Simulation summary

| Compound | Symmetry | System | Theory | Result | experimental value |
|---|---|---|---|---|---|
| NaHfZrN3 | C2/m | - | r²SCAN | net spin moment 0.00 μB per atom | - |
| γ-MoC | P-6m2, hexagonal | - | linear response in PBEsol | electron-phonon coupling constant 0.17 | MoC (phase not stated): electron–phonon coupling constant 0.67 |
| orthorhombic LiMoSbO6 | Pbcn, orthorhombic | - | r²SCAN with independent particles and HSE06's gap, at long wavelengths | independent-particle birefringence Δn in the long-wavelength limit 0.176; static refractive index in the independent-particle approximation 2.28 | - |
| monoclinic LaLuW2N6 | Pc, monoclinic | - | HSE06 | calculated lowest direct bandgap 1.80 eV; calculated Eg^SOC 1.80 eV | - |
| tetragonal Ag2ZnI4 | I-4, tetragonal | - | HSE06 | calculated lowest direct bandgap 3.16 eV | - |
| tetragonal Lu2IrPt | P4/mmm, tetragonal | - | r²SCAN | degree of current spin polarization (negative when minority-spin dominated) 0.0 %; plasma frequency anisotropy (ωp,max − ωp,min) 2.06 eV | - |
| rhombohedral Mn3MoO6 | R3, rhombohedral | - | r²SCAN+U | atomic volume 11.4 Å³/atom | - |
| PtCdSn | F-43m | wavelength: 633, thickness: 10 | r²SCAN | lowest of the three principal plasma energies 7.14 eV; middle principal plasma frequency normalised by the highest 1; reflectance R at λ = 633 nm 71 %; plasmonic quality factor −ε1/ε2 at 633 nm 1.42; L* 76; a* value 17 | - |